DFT results

Compound; Space group; Case; Method; Remark; Result
Sb4Se3S3; Pmc21; interstitial O; the study of a defect (r2SCAN+rVV10, against HSE06's band edges); -; "defect formation enthalpy at mid-gap EF under the growth conditions most favourable to the defect 0.59 eV; interstitial formation energy at mid-gap (elemental reference) -1.41 eV"
MoMn7Li16Te8O48; R3; -; HSE06; -; "largest local moment 3.08 μ_B; volume magnetization μ0M 0.35 T; min(E_non-FM) − EFM 4 meV per magnetic atom"
Ca3Hg2Se5; I-4m2; -; HSE06; -; "valence-band Nv*K* at the HSE06 level 1.2; HSE06 hole effective mass along the lightest direction 0.93 m0; minimum same-k energy spacing between the topmost valence band and the next near the valence band maximum in HSE06 0.08 eV; assured valence-band Fermi surface complexity factor Nv*K* from HSE06 1.2; assured valence-band density of states effective mass at the HSE06 level 1.55 m0"
La5Te3 (1 1 1) surface; Pnma; -; r²SCAN; -; work function 2.88 eV
Rb2MnF8; Pnma; (011) surface; HSE06, as a correction to r2SCAN+rVV10; the crystal distorts in a learned potential; "ionisation potential at the HSE06 level 8.63 eV; HSE06 electron affinity 6.53 eV"
V2MnO5; Cmcm; -; r2SCAN+rVV10; -; calculated bandgap energy 1.47 eV
ZrHf4C4; C2/m; -; r²SCAN; -; total magnetic moment per atom 0.00 Bohr magnetons per atom
FeZrSi; Pnma; no spin; r²SCAN; -; heat of formation -0.63 eV atom⁻¹